HfNb<sub>2</sub>N<sub>3</sub> (space group P4/mmm) was studied in PBE, where its density of electronic states g(E) within roughly 0.4 eV on either side of the Fermi level equals 0.450 states/eV per atom.
CuGaO2 (space group P3m1) was studied in LDA+U, where its density of electronic states g(E) within roughly 0.4 eV on either side of the Fermi level equals 0.284 states/eV per atom, its spin polarization near E<sub>F</sub> equals -32.83 % and its largest single-site spin moment (m<sub>max</sub>) equals 0.310 Bohr magnetons.
WTa<sub>5</sub>N<sub>6</sub> (space group C2/m) was studied in PBE, where its density of electronic states g(E) within roughly 0.4 eV on either side of the Fermi level equals 0.302 states/eV per atom.
TiIrSi (space group Pnma) was studied in PBEsol, where its density of electronic states g(E) within roughly 0.4 eV on either side of the Fermi level equals 0.641 states/eV per atom.